At the MACE-MPA-0 (machine-learned potential) level, nickel incorporated on the platinum sublattice in LaPtAuGa2 (Cmme, #67) (1-in-6 replacement) shows a substitution energy of 1.08 eV.

At the DFT-LDA level, Sn substituting for Bi (site 1 of 3) in Bi4Se3O4 (Amm2) (12.5% Sn) (remark: doubtful) shows a total spin magnetic moment of the cell of 0.000 μ_B and a largest local spin magnetic moment μ_spin of 0.000 μ_B.

According to DFT-LDA, a (0 0 1)-oriented Ti2ZnO surface (Cmcm, #63) (6.2 Å slab) has a N(E) within ~0.2 eV of EF of 0.855 states/eV per atom.

According to HISS, a (1 1 0)-oriented MnPd4Cu4 surface (I4/mmm, #139) (11.1 Å slab) has a magnetization M of 0.52 μB per atom.